First-principles data

Formula & Space group & Case & Functional & Remark & Surface energy [J/m2] \\
\hline
Pd$_8$Rh(100) slab & I4/mmm & film thickness 8.2 Å & DFT-PBEsol & - & 2.05 \\
Sr2AsCl & R-3m & (11-20) surface, 4.5 Å film & DFT-HSE06 & - & 0.58 \\
Hg & P63/mmc & (10-11) surface, 10.0 Å film & HISS & doubtful: it includes the strain energy of another functional's geometry & 0.17 \\
Ba$_3$Ge$_4$(100) slab & Immm & film thickness 6.4 Å & DFT-HSE06 & doubtful: it includes the strain energy of another functional's geometry & 0.50 \\